Computed values

According to sX-LDA, CuGeF6 (P-1) (-1.5% biaxial strain in the (001) plane, other dimensions held) has a calculated band gap of 7.7 eV.
At the DD-RSH-CAM level, Sn3S3Se2Te (R3, No. 146) shows a calculated band gap of 1.2 eV.